Mg3IrO6 in Ia-3, cubic was studied in r2SCAN, where its modulus of rigidity equals 79 GPa and its Young's modulus equals 200 GPa. Within r2SCAN, Y2Re3Mn3Al2B2 in Cm, monoclinic is found to have a modulus of rigidity of 63 GPa and a Young's modulus of 164 GPa. Al2ZrO5 in Pmmn, orthorhombic was studied in r2SCAN, where its modulus of rigidity equals 91 GPa and its Young's modulus equals 230 GPa. TaOsC in P3, trigonal was studied in r2SCAN, where its modulus of rigidity equals 173.7 GPa and its Young's modulus equals 444 GPa. LiCu2AsO4 in I-42m, tetragonal was studied in r2SCAN+U+rVV10, where its modulus of rigidity equals 22.8 GPa and its Young's modulus equals 63.5 GPa. Within r2SCAN+U, Cu5CoSc6O13 in Amm2, orthorhombic is found to have a modulus of rigidity of 49 GPa and a Young's modulus of 132 GPa. Within r2SCAN+U+rVV10, Pb4Fe3ScO4(BO3)4 in P21/c, monoclinic is found to have a modulus of rigidity of 37 GPa and a Young's modulus of 97 GPa. Within r2SCAN+U+rVV10, CoRh2F12 in R-3, rhombohedral is found to have a modulus of rigidity of 17 GPa and a Young's modulus of 42 GPa. MnRhAl2 in I4/mmm, tetragonal was studied in r2SCAN, where its modulus of rigidity equals 70 GPa and its Young's modulus equals 181 GPa. Within r2SCAN, BaCrS2 in P4/nmm, tetragonal is found to have a modulus of rigidity of 27 GPa and a Young's modulus of 69 GPa. Within r2SCAN+D4, Bi2ZnTiO6 in Cm is found to have a modulus of rigidity of 21 GPa and a Young's modulus of 51 GPa. Co4Ni7PdH in P4/mmm was studied in r2SCAN, where its modulus of rigidity equals 92 GPa and its Young's modulus equals 242 GPa. Within r2SCAN+rVV10, 1T-MoS2 in P-3m1 is found to have a modulus of rigidity of 38 GPa and a Young's modulus of 92 GPa. Experimentally, MoS2 (phase not stated) has a Young's modulus of 270 GPa (ultrathin 2D layer). Within r2SCAN+U, Li2MnVO4F in Pnma, orthorhombic is found to have a modulus of rigidity of 37 GPa and a Young's modulus of 94 GPa. Within r2SCAN+rVV10, Ni3CuGe3Si in Pm is found to have a modulus of rigidity of 55 GPa and a Young's modulus of 145 GPa. Within r2SCAN+U, Fe4Ti3O12 in C2/m is found to have a modulus of rigidity of 75 GPa and a Young's modulus of 197 GPa.